| Formula | System | Functional | Remark | +1/0 trap level above the valence band edge of amorphous In2O3 [eV] |
|---|---|---|---|---|
| O vacancy with added S near the amorphous HfO2/amorphous In2O3 interface | at a depth of 2.0 Å in amorphous HfO2 from interface 1 | hybrid DFT (HSE06) | one site in one model; a metastable level; this method missed its lab check | 1.75 |